| crystal | space group | functional | result |
|---|---|---|---|
| CuBe2GaTe4 | I-42m | the study of doping limits (r²SCAN, against HSE06's band edges) | n-type doping limit below the CBM 0.739 eV; p-type pinning energy relative to the VBM 0.01 eV |
| K1 La1 Se4 Si1 | P2<sub>1</sub>, No. 4 | the study of doping limits (r²SCAN, against HSE06's band edges) | n-type doping limit below the CBM 0.884 eV |